DFT results

When F on O's site in α-quartz SiO2 (space group P3221) (net spin 1 μB at charge 0 and 0 μB at charge -1, in a metastable form at charge 0) is calculated with DD-r2SCAN (remark: one charge is never the lowest (negative U); it has rearranged away from the named sites), the generalised configuration coordinate offset ΔQ between the 0 and -1 charge states is 8.52 amu^½ Å and the largest shift in atomic position between the relaxed 0 and -1 charge states is 0.92 Å.